First-principles data

* β-Si3N4(0001) with 6.0 F and 6.0 NH per nm², surface Si atom (bonded to F and 2 N, and to O of the adsorbate; 1.1 Å below the adsorbate-free surface's top heavy atom) beside adsorbed atomic O, at a coverage of 0.67/nm²: r2SCAN ΔSCF on r2SCAN+rVV10 geometries (remark: its lab check passed, but had no case like this; a bond of the surface opens) BE(Si 2p3/2) relative to E_vac of the surface prior to adsorption (single-line experimental calibration) 107.72 eV, Si 2p3/2 core-level shift with respect to the substrate line 0.93 eV, initial-state term of ΔEB(Si 2p3/2) relative to the substrate line 0.44 eV, final-state term of ΔEB(Si 2p3/2) relative to the substrate peak 0.49 eV
* uncovered (100) face of Si0.5Ge0.5, reconstructed into asymmetric dimers with primitive (2×2) periodicity, Si atom (bonded to 3 Cl and Si, and to Ge of the surface) of intact adsorbed Si2Cl6, at a coverage of 0.82/nm²: PBEsol ΔSCF on r2SCAN+rVV10 geometries (remark: its lab check passed, but had no case like this; one random arrangement of the alloy; at best metastable, as a reacted form is lower) BE(Si 2p3/2) relative to E_vac of the surface prior to adsorption (single-line experimental calibration) 106.54 eV, Si 2p3/2 core-level shift with respect to the substrate line 2.25 eV
* Si(100)-(2×1), with one NH2 and one H on each dimer, and every NH2 on the same side of the row, Si atom (in H2ISi; bonded to 2 H and I, and to N of the surface) of reacted SiH2I2 (split into H2ISi (on N) and I (with no bond to the surface)), coverage 0.85 per nm²: PBEsol ΔSCF on r2SCAN+rVV10 geometries (remark: its lab check passed, but had no case like this; other products may be lower) BE(Si 2p3/2) relative to E_vac of the surface prior to adsorption (single-line experimental calibration) 106.19 eV, Si 2p3/2 core-level shift with respect to the substrate line 2.80 eV
* bare Pt(111), Si atom (in C3H9Si; bonded to 3 C, and to Pt of the surface) of reacted SiHMe3 (split into C3H9Si (on Pt) and H (on Pt)), coverage 0.94 per nm²: PBEsol ΔSCF on r2SCAN+rVV10 geometries (remark: its lab check passed, but had no case like this; other products may be lower) Si 2p3/2 binding energy (referenced to the Fermi level, calibrated to one measured line) 99.17 eV
* bare (-111) surface of monoclinic HfO2, Si atom (bonded to O and 3 C) of intact adsorbed SiMe3(OMe), at a coverage of 0.76/nm²: HSE06 ΔSCF on r2SCAN+rVV10 geometries (remark: its lab check passed, but had no case like this) BE(Si 2p3/2) relative to E_vac of the surface prior to adsorption (single-line experimental calibration) 106.84 eV
* bare TiN(100) surface, Si atom (in C3H10NSi; bonded to N and 3 C) of the adsorbed product of the step SiMe3(NHSiMe3) → SiMe3* + NHSiMe3*, at a coverage of 0.86/nm²: r2SCAN ΔSCF on r2SCAN+rVV10 geometries (remark: its lab check passed, but had no case like this; the program warned about the relaxation's electronic state; the product may have lower forms; the hole is probably overscreened in this small cell) Si 2p3/2 binding energy (referenced to the Fermi level, calibrated to one measured line) 101.32 eV
* pristine molybdenum (110) substrate, Si atom (bonded to 2 F, and to 3 Mo of the surface) of intact adsorbed SiF2, at a coverage of 0.89/nm²: PBEsol ΔSCF on r2SCAN+rVV10 geometries (remark: its lab check passed, but had no case like this) Si 2p3/2 binding energy (referenced to the Fermi level, calibrated to one measured line) 100.52 eV
* α-cristobalite SiO2(101) with 4.9 single silanols per nm², Si atom (in C3H9O5Si; bonded to 3 O, and to O of the surface) of the adsorbed product of the step O-SiMe(OMe)2* + O3 → O-Si(OMe)2(OOOMe)* (earlier: SiMe(OMe)3 binds at O-H and loses OMe as MeOH), coverage 0.61 per nm²: HSE06 ΔSCF on r2SCAN+rVV10 geometries (remark: its lab check passed, but had no case like this; the product may have lower forms) BE(Si 2p3/2) relative to E_vac of the surface prior to adsorption (single-line experimental calibration) 108.67 eV, Si 2p3/2 core-level shift with respect to the substrate line -0.02 eV
* bare α-Al2O3(0001), Si atom (bonded to 3 O of the surface) of reacted SiCl2 (split into Si (on O) and 2 × Cl (on Al)), coverage 0.73 per nm²: HSE06 ΔSCF on r2SCAN+rVV10 geometries (remark: its lab check passed, but had no case like this; other products may be lower) BE(Si 2p3/2) relative to E_vac of the surface prior to adsorption (single-line experimental calibration) 106.47 eV
* bare Cu(111), Si atom (in SiH; bonded to H, and to 4 Cu of the surface) of the adsorbed product of the step SiH2* → SiH* + H* (earlier: SiH4 dissociates at its bond to H, then the fragment gives H to the face), coverage 1.14 per nm²: r2SCAN ΔSCF on r2SCAN+rVV10 geometries (remark: its lab check passed, but had no case like this; the product may have lower forms) Si 2p3/2 binding energy (referenced to the Fermi level, calibrated to one measured line) 98.85 eV
* (111)-oriented CoSi2 with a bare surface ending in the atomic planes Si, Co, Si, surface Si atom (bonded to 3 Co and 2 Si, and to O of the adsorbate; 0.1 Å below the adsorbate-free surface's top heavy atom; one of 2 alike) beside intact adsorbed RuO4, at a coverage of 0.91/nm²: r2SCAN ΔSCF on r2SCAN+rVV10 geometries (remark: its lab check passed, but had no case like this; partly dissociated, with a bond stretched by over 18%; may be in another magnetic state; at best metastable, as a reacted form is lower; a bond of the surface opens) Si 2p3/2 binding energy (referenced to the Fermi level, calibrated to one measured line) 99.25 eV, Si 2p3/2 core-level shift with respect to the substrate line -0.14 eV, initial-state term of ΔEB(Si 2p3/2) relative to the substrate line 0.09 eV, final-state term of ΔEB(Si 2p3/2) relative to the substrate peak -0.23 eV